Calculated properties

Calculations on trigonal La2YLu3O9 (space group P3m1) with PBEsol yield a B0 of 143 GPa.

Calculations on orthorhombic Pb4SeTe2S (space group Cmmm) with HSE06 yield a computed Eg of 0.5 eV.

Calculations on cubic perovskite SrFeO3 (space group Pm-3m) with HSE06 yield a DOS near EF (about ±0.4 eV) of 0.091 states/eV per atom, a spin polarization near EF of 98.63 % and a largest atomic spin magnetic moment of 3.636 μ_B. When SrFeO3 (Pm-3m) is measured, the ordered moment is 2.7 μB (cubic perovskite, for Fe, spiral order, near-stoichiometric oxygen).

With HSE06, we obtain for the (001) surface of rock-salt ZrN (space group Fm-3m) (9.1 Å film) (remark: doubtful: it includes the strain energy of another functional's geometry) a surface energy of 1.6 J/m^2.